Computed values

formula  symmetry  functional  theoretical smallest direct gap [eV]  theoretical SOC-corrected band gap [eV]  mass per unit volume [g/cc]  E_hull (compound itself excluded from the hull) [meV per atom]
Na2Ba3Sr3Ca2B6N12  P-1  DFT-HSE06  3.40  3.39  3.85  11